Calculated properties

1. bare W(110) surface, reaction Si(nBu)(OH)3 → Si(nBu)(OH)2* + OH* (Si(nBu)(OH)3 = butyltrihydroxysilane), supercell area of 1.13 nm²: r2SCAN+rVV10 (remark: not checked against measurements) reaction energy to the adsorbed products relative to the separated reactants (annealed surface) -2.78 eV
2. CH3N(C)CH2(ads) → CH3NC(ads) + CH2(ads) on Cu(111): RPBE//rev-vdW-DF2 (remark: a stray imaginary mode, so a lower structure may lie near) transition-state energy relative to the adsorbed reactant 1.37 eV
3. CH3CH2CH2CH2 adsorbed on Al-terminated Al3Ti(110): optB88-vdW//rev-vdW-DF2 (remark: the same calculation in rev-vdW-DF2 missed its lab check) formation energy with CH4(g) and H2(g) as reference states 2.20 eV
4. aqueous etch step in which HF2⁻ breaks the Si-O bond of the Si(CH3)3-OSi(OH)3 cluster (a model for a silylated oxide or low-k layer), 3 additional explicit water molecules, 1 M etchant, associative mechanism: ωB97M-V/SMD//B3LYP-D4 (remark: this method missed its lab check; the change with temperature is unreliable) Δ‡G at 80 °C (greatest increase from the reactants or any preceding local minimum) 96.1 kJ/mol, per-bond log10 TST rate (rate in s⁻¹) for 1 M etchant at T = 80 °C -1.4
5. gaseous Al(NCO)3: PBE0-D3(BJ) dipole moment μ 0.05 D, HOMO level -8.88 eV, calculated ΔE_HOMO-LUMO 7.31 eV, ZPE correction to the electronic energy 110.2 kJ/mol, S°(298 K) 424 J/(mol K), harmonic ν̃ of the most intense IR band 2389 cm^-1
6. low-density a-InGaZnO4 (ρ = 5.53 g/cm³), O atom (bonded to 2 In and 1 Ga; 3.26 Å from the defect) at an O vacancy (charge +2; the missing O was bonded to 2 In, 1 Ga and 1 Zn; nearest metals Ga at 2.0 Å, Zn at 2.0 Å, In at 2.2 Å, In at 2.7 Å and In at 2.8 Å): r2SCAN (remark: not checked against measurements; a learned potential made the glass; without the cell's charged background, about 0.2 eV higher per unit of positive charge; with the core hole its sign may differ) initial-state O 1s core-level shift (CLS) from the mean O binding energy in the defect-free film 0.32 eV, change in the atom's initial-state O 1s binding energy on introducing the defect 0.15 eV
7. amorphous In-Ga-Zn-O (In:Ga:Zn = 3:1:2), O atom (bonded to 2 Ga and 2 Zn; 3.14 Å from the defect) at an O vacancy holding two H (charge +2; as one H on metal and a hydroxyl; the missing O was bonded to 2 In and 1 Ga; nearest metals In at 2.1 Å, In at 2.4 Å, Ga at 2.4 Å, Ga at 3.2 Å and Zn at 3.5 Å): r2SCAN (remark: such values missed their lab check; a learned potential made the glass) ¹⁷O NMR quadrupolar coupling parameter C_Q -3.07 MHz, EFG tensor asymmetry 0.59
8. amorphous In-Ga-Zn-O (In:Ga:Zn = 2:1:1), O atom (bonded to 2 In and 1 Zn at 2.06 to 2.18 Å), defect-free quenched configuration #2: HSE06 on r2SCAN geometries (remark: such values missed their lab check; a learned potential made the glass) ¹⁷O NMR quadrupolar coupling parameter C_Q 2.26 MHz
9. gaseous GaF3(PMe3), name: trifluoro(trimethylphosphine)gallium: ωB97X-D3(BJ) center–ligand internuclear distance R(Ga–F) 1.773 angstrom, r(Ga-P) 2.370 angstrom, θ_F-Ga-F 115 degrees, minimum F-Ga-P angle 102 degrees, largest F–Ga–P bond angle 105 degrees
10. reaction AlH3(N(CH3)3)* → AlH2(N(CH3)3)* + H* on Al/Ni-terminated NiAl(110) precovered with 22.4 Ni per nm², A = 0.94 nm²: optB88-vdW//rev-vdW-DF2 (remark: the same calculation in rev-vdW-DF2 missed its lab check on clean surfaces' barriers; a bond is so stretched that an adsorbate may be little more than its pieces; an adsorbed state may be short-lived; it may split as it lands) transition-state energy relative to the adsorbed reactant 0.01 eV
11. In2O3 (Ia-3) with F on 2.08% of the O sites (9.5×10²⁰ cm⁻³), periodic array of neutral dopants, at the undoped r2SCAN lattice, no spin-orbit coupling: TASK on r2SCAN geometries (remark: not checked against measurements) n/N_D 1
12. monoclinic HfO2 [P21/c], P on Hf's site, net spin 0 μB at charge +1 and 1 μB at charge 0, in a metastable form at charge 0: HSE06 (remark: one charge is never the lowest (negative U)) configuration-coordinate difference ΔQ between the q = +1 and q = 0 equilibrium geometries 3.42 amu^½ Å, largest atomic displacement between the +1 and 0 charge states 0.21 angstrom
13. reaction CpH* → (Cp)* + H* on Si-terminated TiSi(210) (axes b < c < a): harmonic transition-state theory on r2SCAN+rVV10//rev-vdW-DF2 (remark: the same calculation in rev-vdW-DF2 missed its lab check on barriers; the saddle is mainly another motion than the bond's breaking) log10 of the forward rate coefficient in s⁻¹ at 200 °C 9.3, log10 of the forward rate coefficient in s⁻¹ at 300 °C 10.0, log10 of the forward rate coefficient in s⁻¹ at 400 °C 10.5, log10 of the backward rate constant in site⁻¹ s⁻¹ at 300 °C and unit coverages 3.3, log₁₀ of the surface reaction probability per collision from the gas phase at 300 °C -0.1
14. ZrO2:(Y,Nb) in the polar Pca2₁ phase, on 6.25% and 6.25% of cation sites respectively, (001) layer biaxially strained by 0%, one Zr28Y2Nb2O64 quasirandom cell, no configurational averaging: r2SCAN+rVV10 (remark: not checked against measurements) average low-frequency dielectric constant at constant strain 26.1, static dielectric constant normal to the film at fixed strain 28.0, tr(ε_∞)/3 5.09, ε_a at fixed strain (static, long axis) 22.1, static relative permittivity ε_r along the b axis at constant strain 28.1, static dielectric constant along the polar c axis at fixed strain 28.0
15. vdW heterojunction of 1L HfS2 on 1L H-MoTe2 with antiparallel AbA-BaC stacking order, site order bottom to top, uppercase = anion, coherently strained layers: optB86b-vdW (remark: not checked against measurements; rough, as the gap is nearly or fully closed) dipole potential step (upper vacuum relative to lower vacuum) -294.3 mV, interlayer shear mode frequency in the rigid-layer approximation 12.4 cm^-1, rigid-layer compressional mode frequency 28.3 cm^-1
16. bare Co(0001), reaction MoO2Cl2 → MoOCl2* + O* at a full inhibitor layer of ethanol (bound by EtOH → C2H5O* + ½ H2; 5.4 per nm²), less one molecule per cell,, 1.47 nm² cell: optB88-vdW//r2SCAN+rVV10 (remark: not checked against measurements; its electronic state is in doubt; the reference layer relaxed to a lower form) reaction energy from the separated reactants to the adsorbed products -0.82 eV
17. a-InZnO (In:Zn = 1:5), O atom (bonded to 4 Zn; 3.93 Å from the defect) at interstitial H (charge -1; as a hydroxyl; nearest metals Zn at 2.3 Å, Zn at 2.3 Å, Zn at 2.6 Å, Zn at 2.7 Å and Zn at 2.9 Å): r2SCAN (remark: such values missed their lab check; a learned potential made the glass; it may ionize in a larger cell; metals trap two of the electrons, and in HSE06 such forms are almost never as stable as charge +1) ¹⁷O NMR quadrupolar coupling parameter C_Q -1.75 MHz, EFG tensor asymmetry 0.74
18. Ag (silver) [Fm-3m], substitutional Nb solute on the Ag site at a coherent (111) twin boundary: RPBE on r2SCAN geometries (remark: not checked against measurements) E_seg at the site nearest the fault plane, negative for binding 0.036 eV, segregation energy at the lowest-energy site near the fault (negative = bound) 0.008 eV
19. van der Waals stack of 3 MoSe2 monolayers arranged as AbA CaC AcA, site letters run upward through the stack, cations lowercase and anions uppercase: r2SCAN+rVV10 fixed lattice constant (a = a_monolayer) 3.302 angstrom
20. adsorbed CCHCHCC on Mo(111): rev-vdW-DF2 net Bader charge of the adsorbate -2.46 e, work-function difference between the surface with and without the adsorbate, one adsorbate per 1.2 nm² -0.10 eV, highest-frequency harmonic mode of the adsorbate 3044 cm^-1
21. dissociative electron ionisation of an isolated SiF2BrI molecule into SiF2Br⁺, atomic iodine and 2 outgoing electrons: PBE0-D3(BJ)//ωB97X-D3(BJ) (remark: not checked against measurements) thermodynamic threshold (T = 0 K) 11.70 eV
22. amorphous Al2O3 with an unpassivated surface, reaction Al* + 3 H(Me2amd)(g) → Al vacancy holding 3 H + Al(Me2amd)3(g) (Me2amd = N,N'-dimethylacetamidinate) at a top Al atom (originally bonded to 3 O), cell area 1.11 nm²: HSE06-D3(BJ)//r2SCAN+rVV10 (remark: r2SCAN+rVV10 missed its lab check on which materials etch; one patch of a glass that a learned potential made) net reaction energy per atom removed -1.73 eV
23. Zn at the coincidence interface of Cu(111) with Ta-terminated WC-type TaN(0001), substituting on the most open Cu site, one solute atom per 0.66 nm², matched at 4:3 surface cells, rotated by 30°, TaN strained by -0.6% and -0.6%: r2SCAN (remark: not checked against measurements; an idealized interface, with no sites tried inside the TaN) segregation energy relative to a substitutional site in bulk Cu (negative = favorable segregation) 0.06 eV
24. Ir(111)-(2×2) with 0.25 ML of O in fcc sites, C atom (in C2H5Zn; bonded to 3 H and C) of reacted ZnEt2 (split into C2H5Zn (on Ir) and C2H5 (on Ir)), at a coverage of 0.98/nm²: r2SCAN on r2SCAN+rVV10 geometries (remark: other products may be lower) ground-state q_Bader(C) -0.01 e, final-state Bader charge of C, including the core-hole charge -1.08 e, screening electrons gained by the adsorbate with the core hole (Bader count, which overstates charge transfer) 0.42